Crystal & Symmetry & System & Functional & Remark & EA [eV] & measured \\
\hline
rhombohedral BiSbSe3 & R3m, #160 & 2D form, 1 monolayer & LDA & - & 5.0 & - \\
HfZrSn2S8 & Pm & sheet, 2 layers & LDA & - & 5.6 & - \\
monoclinic HfSnS4 & C2/m, #12 & 2D form, layer count 3 & PW91 & - & 6.4 & - \\
trigonal In3P2Sb & P3m1, #156 & (11-20) slab, 4.3 Å slab & PBEsol & - & 3.6 & - \\
trigonal magnesium phosphide & P-3m1, #164 & (0001) slab, 13.0 Å slab & HSE06 & - & 1.8 & - \\
InGa2Al3Te6 & - & 2D form & LDA & doubtful & 3.7 & - \\
trigonal Al2GaB3N3P3 & P31m, #157 & (10-10) slab, 4.8 Å slab & PW91 & - & 4.0 & - \\
trigonal InAlN2 & P3m1, #156 & (11-20) slab, 6.6 Å slab & PBE+D3 & - & 4.2 & - \\
hexagonal Ga2TeSe & P63mc, #186 & 2D form, layer count 2 & rev-vdW-DF2 & doubtful & 4.9 & - \\
monoclinic InGaS3 & C2/m, #12 & (001) slab, 14.0 Å slab & r2SCAN & - & 5.7 & - \\
alpha-quartz silica & P3121, #152 & (10-10) slab, 10.0 Å slab & HSE06 & - & 3.4 & SiO2 (amorphous): electron affinity = 0.9 eV (298 K) \\
rhombohedral MgScAlO4 & R3m, #160 & (11-20) slab, 6.5 Å slab & PBE & - & 2.2 & - \\
monoclinic Mo2S3Se & Pm, #6 & 2D form, 1 monolayer & LDA & doubtful & 4.6 & - \\
monoclinic In2AlPAs2 & Cm, #8 & (010) slab, 6.2 Å slab & LDA & - & 5.0 & - \\
rhombohedral Hg2SeTe & R3m, #160 & (11-20) slab, 9.1 Å slab & PBE & - & 4.5 & - \\
zinc-blende SiGe & - & (110) slab, 17.8 Å layer with hydrogen surface passivation & LDA & - & 3.8 & - \\